Computed values

r2SCAN+rVV10 gives the reaction Hf-O + NH3 → Hf-NH2 + H-O of one molecule with one Hf-O bond in amorphous HfAl2O5 (at one 3.89 Å bond picked for a low transition state, with the attacked Hf bonded to 6 O, and the leaving O to 1 Al and 2 Hf at angles of 64°, 67° and 134° to the bond, at the transition state) (remark: a learned potential made the glass; other bonds change too; the attacked bond doesn't fully break; a higher saddle may lie on the way) a partial charge of the attacked hafnium from Bader analysis of 2.62 e, a Bader charge on the leaving O atom of -1.45 e, a partial charge (Bader) on the molecule's N of -1.40 e and a Bader charge on the transferred H atom of 0.55 e.